compound; case; method; remark; thermodynamic threshold (T = 0 K) [eV]
gas-phase electron-impact dissociative ionization TeBr(NH2) + e⁻ → Br⁺ + Te(NH2) + 2e⁻; -; ωB97M-V//ωB97X-D3(BJ); not checked against measurements; 13.89
reaction GeI3(g) + e⁻ → GeI2(g) + I⁻(g); -; CCSD(T)//ωB97X-D3(BJ); not checked against measurements; -1.95
formation of the Ru(CO)⁺/H⁻ ion pair in electron collisions with free RuH(CO) molecules; -; ωB97M-V//ωB97X-D3(BJ); not checked against measurements; 9.43
gas-phase ion-pair formation e⁻ + InMe(vinyl) → In(vinyl)⁺ + CH3⁻ + e⁻; -; B2GP-PLYP-D3(BJ)//ωB97X-D3(BJ); not checked against measurements; 8.49
gas-phase ion-pair formation e⁻ + acnac → CH3C(O)CHC(CH3)NCH2⁺ + H⁻ + e⁻; parent molecule: the neutral radical of the 4-methylamino-3-penten-2-onato ligand; ωB97M-V//ωB97X-D3(BJ); not checked against measurements; 9.20
reaction ZrClBr3(g) + e⁻ → ZrClBr2(g) + Br⁻(g); -; CCSD(T)//ωB97X-D3(BJ); not checked against measurements; 0.93
gas-phase dissociative ionization e⁻ + AlH(NMe2) → AlH + NMe2⁺ + 2 e⁻; -; PBE0-D3(BJ)//ωB97X-D3(BJ); "not checked against measurements; a ground state's spin is unsure; the ion is taken intact, though it has a lower isomer"; 11.20
fragmentation of an isolated Si(NCO)2 molecule into Si(NCO)⁻ and NCO upon electron attachment; -; r²SCAN-D4//ωB97X-D3(BJ); not checked against measurements; 3.22
gas-phase dissociative electron attachment e⁻ + GaH3(NCMe) → GaH3⁻ + MeCN; NCMe: acetonitrile; ωB97M-V//ωB97X-D3(BJ); not checked against measurements; 0.31
gas-phase dissociative ionization e⁻ + Si(GeH3)(OMe)3 → Si(GeH3)(OMe)2⁺ + OCH3 + 2 e⁻; -; B2GP-PLYP-D3(BJ)//ωB97X-D3(BJ); not checked against measurements; 10.93
reaction CH3CCl3(g) + e⁻ → CH3CCl2(g) + Cl⁻(g); parent molecule: 1,1,1-trichloroethane; r²SCAN-D4//ωB97X-D3(BJ); not checked against measurements; -0.64
ZrCl⁺ formation from gas-phase ZrCl2 (e⁻ + ZrCl2 → ZrCl⁺ + Cl + 2e⁻); -; CCSD(T)//ωB97X-D3(BJ); not checked against measurements; 11.92